First-principles data

r2SCAN gives orthorhombic AgPtIr2W4 (space group Pmm2, No. 25) (+1% (001) biaxial strain) a maximum first-shell Ir–neighbour separation r_max of 2.840 Å and a relative change in the (001) interplanar spacing of -0.705 %.

r2SCAN predicts that monoclinic Ni3Ir8 (space group C2/m, No. 12) (pressurized to 7.5 GPa) has a maximum first-shell Ir–neighbour separation r_max of 2.704 Å and a volume strain εV of -2.095 %.

r2SCAN gives orthorhombic IrB2 (space group Pmmn, No. 59) (pressurized to 15 GPa) a maximum first-shell Ir–neighbour separation r_max of 2.227 Å and a volume strain εV of -4.687 %.

PBEsol gives monoclinic Ir3Ag2Co2 (space group Cm, No. 8) (-1.6% (001) biaxial strain) a maximum first-shell Ir–neighbour separation r_max of 3.232 Å and a relative change in the (001) interplanar spacing of 1.794 %.

PBEsol predicts that orthorhombic ordered W0.5Mo0.5IrCo2 (space group Amm2, No. 38) (-0.5% (001) biaxial strain) has a maximum first-shell Ir–neighbour separation r_max of 2.692 Å and a relative change in the (001) interplanar spacing of 0.382 %.

r2SCAN predicts that MnP-type IrSi (space group Pnma) (+1% biaxial strain in the (001) plane) has a maximum first-shell Ir–neighbour separation r_max of 2.576 Å and a relative change in the (001) interplanar spacing of -0.826 %.

r2SCAN predicts that PtSn4-type Sn4Ir (-2% uniaxial deformation along [001]) has a maximum first-shell Ir–neighbour separation r_max of 2.766 Å and a mean lateral strain ε_lat of 0.579 %.

PBEsol gives Mn3IrRhSe8 (space group Cm) (at 2 GPa) (remark: not the ground state) a maximum first-shell Ir–neighbour separation r_max of 2.555 Å and a volume strain εV of -11.96 %.

r2SCAN gives orthorhombic IrV5 (space group Cmmm, No. 65) (pressurized to 2 GPa) a maximum first-shell Ir–neighbour separation r_max of 2.603 Å and a volume strain εV of -0.840 %.

r2SCAN gives orthorhombic Al4CuIrBa2 (space group Amm2, No. 38) (+1.2% (100) biaxial strain) a maximum first-shell Ir–neighbour separation r_max of 2.543 Å and a relative change in the (100) interplanar spacing of -0.711 %.

PBEsol predicts that Ir7Ni3 (space group C2/m) (+2.25% biaxial strain in the (001) plane) has a maximum first-shell Ir–neighbour separation r_max of 2.737 Å and a relative change in the (001) interplanar spacing of -1.738 %.